Computed values

* the reaction H2* → 2 H* on Al/Ni-terminated NiAl(110) precovered with 7.5 I per nm², 0.94 nm² cell: harmonic transition-state theory on optB88-vdW//rev-vdW-DF2 (remark: the same calculation in rev-vdW-DF2 missed its lab check on clean surfaces' barriers; getting through the layer probably has a higher barrier) log10 of the forward rate constant in s⁻¹ (200 °C) 3.7, log10 of the forward rate constant in s⁻¹ (300 °C) 4.8, log10 of the forward rate constant in s⁻¹ (400 °C) 5.5, log10 of the backward rate constant in s⁻¹ (300 °C, per site at unit coverages) 9.5, log10 of the reaction probability per collision from the gas (300 °C, if the layer doesn't block it) -7.0
* AgCl(100), reaction Ag* + THF(g) → Ag(THF)* at a top Ag atom (originally bonded to 4 Cl), 1.81 nm² cell: ωB97M-V//r2SCAN+rVV10 (remark: not checked against measurements; the whole slab distorted, so it may not be the real surface) reaction energy of the ligand's uptake -0.72 eV